First-principles data

Calculations on N substituting for S (site 2 of 3) in Ta2PdS6 (C2/m) (1 in 18) with rVV10 yield a near-Fermi-level density of states (DOS, window half-width ≈ 0.4 eV) of 0.219 states/eV per atom. With mBEEF, we obtain for a substitutional Si impurity at the Sb site (SiSb) in trigonal PdPtSb$_{2}$ (P$\bar{3}$m1, #164) (1/18 substitution) a near-Fermi-level density of states (DOS, window half-width ≈ 0.4 eV) of 0.442 states/eV per atom. Calculations on tetragonal ScRh$_{2}$PtB (P4/mmm, #123) with r²SCAN yield a near-Fermi-level density of states (DOS, window half-width ≈ 0.4 eV) of 0.142 states/eV per atom. Calculations on a neutral vacant Pd site (VPd) (next to 12 Pd) in cubic FePd$_{7}$ (Fm$\bar{3}$m, #225) (32-atom supercell) with PBEsol yield a near-Fermi-level density of states (DOS, window half-width ≈ 0.4 eV) of 1.249 states/eV per atom, a spin polarization near the Fermi level of -26.15 %, a net spin magnetization integrated over the cell of 21.31 Bohr magnetons and a max. atomic spin moment m$_{s}$ of 3.379 Bohr magnetons.